First-principles data

Calculations on HgHfCl6 (R-3) (+4.5% uniaxial strain along [0001]) with HSE06 yield a calculated band gap of 3.31 eV.
With HSE06, we obtain for ordered Hg0.2Zn0.8Se0.2Te0.8 (Cm) (-0.75% biaxial strain in the (001) plane) a cell length a of 22.42 Å, a unit-cell edge length b of 4.304 Å, a unit-cell edge length c of 6.172 Å, a calculated density of 6.089 g/cc, an average nearest-neighbor distance of 2.601 Å and a minimum distance from Te to its nearest neighbors of 2.630 Å.